First-principles data

[PBEsol] GeHf3O8 in C2, neutral Vac_Hf (site 1 of 2), 24-atom cell: M_tot per cell = 2 Bohr magnetons, largest local magnetic moment (spin contribution) = 0.289 Bohr magnetons
[PBEsol] Cd2SeTe in P3m1, Bi substituting for Te, 1 in 9 (remark: doubtful): M_tot per cell = 0.254 Bohr magnetons, largest local magnetic moment (spin contribution) = 0.057 Bohr magnetons
[r2SCAN] CdZrCSe in P3m1, Ta_Zr, 1 in 9: M_tot per cell = 1 Bohr magnetons, largest local magnetic moment (spin contribution) = 0.134 Bohr magnetons
[PBE+D3(BJ)] InGaSSe in P-6m2, N_S, 1 in 8 (remark: doubtful: the moment doesn't fit the electron count, so bands are partly filled on this k-mesh): M_tot per cell = 0.557 Bohr magnetons, largest local magnetic moment (spin contribution) = 0.093 Bohr magnetons
[PBE] Cd4SeTe3 in R3m, Cd-site vanadium (site 1 of 4), 6.25% V (remark: doubtful: the moment doesn't fit the electron count, so bands are partly filled on this k-mesh): M_tot per cell = 2.829 Bohr magnetons, largest local magnetic moment (spin contribution) = 2.373 Bohr magnetons
[PBEsol] ScAlTa2O8 in Imm2, P_O (site 1 of 4), 1 in 24: M_tot per cell = 1 Bohr magnetons, largest local magnetic moment (spin contribution) = 0.300 Bohr magnetons
[PBEsol] α-lithium aluminate, neutral Vac_Li, 52-atom cell (remark: doubtful: the moment doesn't fit the electron count, so bands are partly filled on this k-mesh): M_tot per cell = 0.545 Bohr magnetons, largest local magnetic moment (spin contribution) = 0.027 Bohr magnetons
[PBE] Sc3InN4 in Pmmm, Zn substituting for In, 1 in 4 (remark: doubtful): M_tot per cell = 0.178 Bohr magnetons, largest local magnetic moment (spin contribution) = 0.021 Bohr magnetons
[r2SCAN+D3(BJ)] Al7P4As3 in R3m, Sn_P (site 1 of 4), 8.33% Sn (remark: doubtful: the moment doesn't fit the electron count, so bands are partly filled on this k-mesh): M_tot per cell = 0.555 Bohr magnetons, largest local magnetic moment (spin contribution) = 0.115 Bohr magnetons
[PBE] ZrO2 in Ccce, Y substituting for Zr, under +1.5% of biaxial strain in the (110) plane, 12.5% Y: M_tot per cell = 0.984 Bohr magnetons, largest local magnetic moment (spin contribution) = 0.049 Bohr magnetons
[r2SCAN] buetschliite (K2CaC2O6), Ba_K, 1 in 8 (remark: doubtful: the moment doesn't fit the electron count, so bands are partly filled on this k-mesh): M_tot per cell = 0.750 Bohr magnetons, largest local magnetic moment (spin contribution) = 0.067 Bohr magnetons
[vdW-DF] CuAlCr4S8 in F-43m, neutral S vacancy (next to 3 Cr and 1 Cu), 28-atom cell (remark: doubtful: the moment doesn't fit the electron count, so bands are partly filled on this k-mesh): M_tot per cell = 25.58 Bohr magnetons, largest local magnetic moment (spin contribution) = 3.330 Bohr magnetons